Calculated properties

r²SCAN+rVV10 predicts that C30H26Co3O16 [#2] has a molecular-field ordering temperature of 98 K, a Curie-Weiss temperature θCW of -54 K and a bandwidth of the spin-wave dispersion of 23 meV.